First-principles data

## rearranged form of bare β-Ga2O3(010), then modified (O replaced by 2 Cl: 2.9 per nm²), recoil ejection of Cl from the surface, Cl recoil perpendicular to and away from the surface, outermost site, 1 Cl–Ga surface bond, cell area 1.37 nm², 0 K
r²SCAN results
d(Cl–Ga) for the bond to the surface before the kick: 2.09 Å
pre-kick Bader charge of the kicked Cl: -0.51 e
mean Bader charge on the bonded Ga neighbors before the kick: 1.74 e